Calculated properties

## amorphous Hf50Ba24Si18Zr8 oxynitride with 22% N
r²SCAN with HSE06's shift results
remark: a learned potential made the glass
computed Tauc gap: 4.03 eV
refractive index at 633 nm: 2.043

## amorphous Ta68Zr17Hf15 oxide
r²SCAN with HSE06's shift results
remark: a learned potential made the glass
computed Tauc gap: 4.66 eV
refractive index at 633 nm: 2.129

## non-crystalline germanium-arsenic-tellurium (41 at.% Ge, 20 at.% As and 39 at.% Te)
r²SCAN with HSE06's shift results
remark: a learned potential made the glass; this method failed a lab check: Tauc gap, between like materials
computed Tauc gap: 0.454 eV

## non-crystalline germanium-selenium (44 at.% Ge and 56 at.% Se)
r²SCAN with HSE06's shift results
remark: a learned potential made the glass; this method failed a lab check: Tauc gap, between like materials
computed Tauc gap: 1.14 eV

## amorphous Sb38As7S55
r²SCAN with HSE06's shift results
remark: a learned potential made the glass; this method failed a lab check: Tauc gap, between like materials
computed Tauc gap: 1.60 eV

## non-crystalline Hf37.7O36.1N26.2
r²SCAN with HSE06's shift results
remark: a learned potential made the glass
computed Tauc gap: 3.31 eV
refractive index at 633 nm: 2.430

## non-crystalline silicon-antimony-tellurium (38 at.% Si, 30 at.% Sb and 32 at.% Te)
r²SCAN with HSE06's shift results
remark: a learned potential made the glass; this method failed a lab check: Tauc gap, between like materials
computed Tauc gap: 0.705 eV

## non-crystalline (Ti0.78Zr0.22)O2
r²SCAN with HSE06's shift results
remark: a learned potential made the glass
computed Tauc gap: 4.10 eV
refractive index at 633 nm: 2.375

## amorphous Al42Y32Hf26 oxynitride with 35% N
r²SCAN with HSE06's shift results
remark: a learned potential made the glass
computed Tauc gap: 3.78 eV
refractive index at 633 nm: 2.101

## amorphous Si89Al11 oxynitride with 87% N
r²SCAN with HSE06's shift results
remark: a learned potential made the glass
computed Tauc gap: 4.59 eV
refractive index at 633 nm: 1.992

## non-crystalline antimony-tellurium-sulfur (60 at.% Sb, 29 at.% Te and 11 at.% S)
r²SCAN with HSE06's shift results
remark: a learned potential made the glass; this method failed a lab check: Tauc gap, between like materials
computed Tauc gap: 0.489 eV

## non-crystalline Si-Ca-Al-O (cation ratio Si:Ca:Al = 54:35:11)
r²SCAN with HSE06's shift results
remark: a learned potential made the glass
computed Tauc gap: 6.36 eV
refractive index at 633 nm: 1.605